formula & symmetry & case & method & remark & isotropic ²⁹Si hyperfine coupling a [MHz] & axial ²⁹Si hyperfine coupling b (A∥ = a + 2b) [MHz] \\
\hline
c-Si & - & S–Zn complex (S$_{Si}$–Zn$_{Si}$), charge +1, spin 1/2, about Cs symmetry, nucleus: Si with 4 Si at 2.35 to 2.36 Å, 3.81 Å from the atom with the most spin, mean of 2 alike, the lower in isotropic coupling's size of 2 such & r2SCAN on HSE06 geometries & probably depends on the cell's size; the isotropic part lacks core polarization & -5.07 & -2.25 \\
4H-SiC & - & Be–S complex (Be$_{Si}$–S$_{C}$), 4H polytype, charge +1, spin 1/2, on the hexagonal site of Si and the quasi-cubic site of C, about C1 symmetry, nucleus: Si with 4 C at 1.87 to 1.89 Å, 1.87 Å from the atom with the most spin, the higher in isotropic coupling's size of 2 such & PBEsol on HSE06 geometries & the isotropic part lacks core polarization & 13.2 & -0.64 \\
HfSiO$_{4}$ & No. 141 & Ti–vacancy complex (Ti$_{Hf}$–Va$_{O}$), charge -2, spin 1, about Cs symmetry, nucleus: Si with 3 O at 1.69 to 1.70 Å, 2.85 Å from the atom with the most spin & hybrid DFT (HSE06) & the isotropic part lacks core polarization & 44.9 & 1.75 \\
β-Si$_{3}$N$_{4}$ & - & Ir interstitial, charge +2, spin 1/2, about Ci symmetry, nucleus: Si with 4 N at 1.71 to 1.78 Å, 2.8 Å from the atom with the most spin, mean of 2 alike & r2SCAN on HSE06 geometries & the isotropic part lacks core polarization & -0.59 & -0.64 \\
sinoite (Si$_{2}$N$_{2}$O) & - & Co atom occupying a Si lattice site, charge -1, spin 2, about C1 symmetry, nucleus: Si with 1 O at 1.63 Å and 3 N at 1.68 to 1.74 Å, 3.06 Å from the atom with the most spin & r2SCAN on HSE06 geometries & the isotropic part lacks core polarization & -2.54 & -0.60 \\
α-quartz SiO$_{2}$ & - & Tc atom occupying a Si lattice site, charge +1, spin 1, about C2 symmetry, nucleus: Si with 4 O at 1.59 to 1.66 Å, 3.23 Å from the atom with the most spin, mean of 2 alike & PBEsol on HSE06 geometries & the isotropic part lacks core polarization & -8.52 & -1.03 \\